InGaZnO4 in the amorphous state, O atom (bonded to 2 In, 1 Ga and 1 Zn; 3.46 Å from the defect) at interstitial H (charge -1; as H on metal; nearest metals Zn at 1.6 Å, Zn at 1.7 Å, In at 3.2 Å, In at 3.2 Å and Ga at 3.3 Å) / r2SCAN (remark: not checked against measurements; a learned potential made the glass; usually not the lowest form at this charge; without the cell's charged background, about 0.2 eV higher per unit of positive charge; with the core hole its sign may differ) / initial-state contribution to the O 1s binding energy shift from the average over O atoms in the defect-free film: -0.15 eV / initial-state contribution to the O 1s binding energy shift, referenced to the same atom with no defect present: 0.18 eV
a-InGaZnO (In:Ga:Zn = 4:2:3), O atom (bonded to 2 Ga and 2 Zn; 2.99 Å from the defect) at an O vacancy (charge 0; the missing O was bonded to 2 In and 2 Zn; nearest metals In at 1.7 Å, In at 2.2 Å, Zn at 2.2 Å, Zn at 2.6 Å and In at 3.4 Å) / r2SCAN (remark: not checked against measurements; a learned potential made the glass; with the core hole its sign may differ) / initial-state contribution to the O 1s binding energy shift from the average over O atoms in the defect-free film: 0.37 eV / initial-state contribution to the O 1s binding energy shift, referenced to the same atom with no defect present: 0.18 eV